1. half-Heusler ScPdBi: r²SCAN+rVV10 ρ 8.95 g/cm3, decomposition energy (negative if stable) -141 meV per atom, atomization energy per atom 4.65 eV/atom
2. Li3BaCu2Si2 (R-3m): r²SCAN ρ 3.74 g/cm3, decomposition energy (negative if stable) 19 meV per atom, atomization energy per atom 3.28 eV/atom, density of states at the Fermi level 0.21 per eV per atom
3. CsTe2O6 (R-3m): r²SCAN ρ 5.66 g/cm3, decomposition energy (negative if stable) -98 meV per atom, atomization energy per atom 3.76 eV/atom
4. AgTe3 (Im-3m): r²SCAN ρ 7.13 g/cm3, decomposition energy (negative if stable) 28 meV per atom, atomization energy per atom 2.43 eV/atom, density of states at the Fermi level 0.63 per eV per atom
5. Zn2VN3 (Cmc21): r²SCAN+rVV10 ρ 5.45 g/cm3, decomposition energy (negative if stable) -113 meV per atom, atomization energy per atom 4.42 eV/atom
6. Ra2PdZrO6 (Fm-3m): r²SCAN ρ 8.69 g/cm3, decomposition energy (negative if stable) 42 meV per atom, atomization energy per atom 5.50 eV/atom
7. Cs2AuNbS4 (P21/m): r²SCAN+rVV10 ρ 4.50 g/cm3, decomposition energy (negative if stable) -4 meV per atom, atomization energy per atom 4.25 eV/atom
8. Mg2Ru2SiB (F222): r²SCAN ρ 5.40 g/cm3, decomposition energy (negative if stable) 92 meV per atom, atomization energy per atom 4.80 eV/atom, density of states at the Fermi level 0.33 per eV per atom
9. NaZr2Te6 (Pmm2): r²SCAN+rVV10 ρ 5.90 g/cm3, decomposition energy (negative if stable) 31 meV per atom, atomization energy per atom 4.02 eV/atom, density of states at the Fermi level 0.13 per eV per atom
10. KBaAs (P63/mmc): r²SCAN+rVV10 ρ 4.25 g/cm3, atomization energy per atom 3.09 eV/atom
11. Y2OS2 (P21/c): r²SCAN ρ 4.43 g/cm3, decomposition energy (negative if stable) 11 meV per atom, atomization energy per atom 6.35 eV/atom
12. zinc metaborate (C2): r²SCAN+D4 ρ 3.73 g/cm3 [measured: ZnB2O4 (phase not stated): density = 4.2 g/cm³ (single crystal)]
13. CaY3Co2 (P3m1): r²SCAN ρ 4.16 g/cm3, decomposition energy (negative if stable) 36 meV per atom, atomization energy per atom 4.03 eV/atom, density of states at the Fermi level 0.50 per eV per atom
14. Tl2PoO3 (Pnma): r²SCAN+rVV10 ρ 9.16 g/cm3, decomposition energy (negative if stable) 24 meV per atom, atomization energy per atom 3.52 eV/atom
15. Ti2NbHgC (P4/mmm): PBE ρ 8.58 g/cm3, decomposition energy (negative if stable) 90 meV per atom, atomization energy per atom 5.50 eV/atom, density of states at the Fermi level 1.09 per eV per atom
16. SrGa2H2 (P-3m1): r²SCAN ρ 4.86 g/cm3, decomposition energy (negative if stable) -77 meV per atom, atomization energy per atom 2.94 eV/atom, density of states at the Fermi level 0.03 per eV per atom
17. IrOsO4 (I41md): r²SCAN ρ 11.61 g/cm3, atomization energy per atom 5.46 eV/atom, density of states at the Fermi level 0.353 per eV per atom
18. Nb2OCl7 (P-1): r²SCAN+D4 ρ 2.97 g/cm3
19. Ca2ZnP2 (Cmc21): PBEsol ρ 3.24 g/cm3
20. ScGa2O3(OH)3 (Cm): r²SCAN+rVV10 ρ 4.23 g/cm3, decomposition energy (negative if stable) 64 meV per atom, atomization energy per atom 4.94 eV/atom
21. Pb2(CN2)S (C2/m): r²SCAN+rVV10 ρ 7.05 g/cm3, atomization energy per atom 4.61 eV/atom
22. NaAsTe2 (R-3m): r²SCAN+rVV10 ρ 5.21 g/cm3, decomposition energy (negative if stable) 40 meV per atom, atomization energy per atom 2.71 eV/atom
23. YBr3 (P63/mcm): r²SCAN+rVV10 ρ 3.88 g/cm3, decomposition energy (negative if stable) 71 meV per atom, atomization energy per atom 4.26 eV/atom [measured: YBr3 (FeCl3 type, R-3): density = 3.95 g/cm³; YBr3 (R-3): cohesive energy = 4.12 eV per atom (heats of formation)]
24. Na6CdCl8 (Fm-3m): r²SCAN ρ 2.52 g/cm3, decomposition energy (negative if stable) -6 meV per atom, atomization energy per atom 3.15 eV/atom